Simulation summary

α-cristobalite SiO2(101) surface with 4.9 single silanol groups per nm², band of the antisymmetric C-H stretch of CH3 bonded to C (the higher in wavenumber of 2 such; one mode per cell) at the reacting site after the step O-MoCl4* + BEt3 → O-MoEtCl3* + BEt2Cl (earlier: MoCl5 binds at O-H and loses Cl as HCl), A_cell = 1.6 nm² | rev-vdW-DF2 (remark: such values missed their lab check in r2SCAN+rVV10; the product may have lower forms) | harmonic vibrational wavenumber ν̃ 3010 1/cm
OH-covered monoclinic HfO2(-111) (2.3 terminal OH nm⁻², 2.3 bridging OH nm⁻²), band of the torsion of OH bonded to Hf (mixed with the motion of the slab's own bonds; one mode per cell) at the reacting site before the step O-H* + TaCl5 → O-TaCl4* + HCl, A_cell = 1.3 nm² | DFT-PBEsol (remark: such values missed their lab check in r2SCAN+rVV10; less sure, as it couples to atoms that were held) | harmonic vibrational wavenumber ν̃ 553 1/cm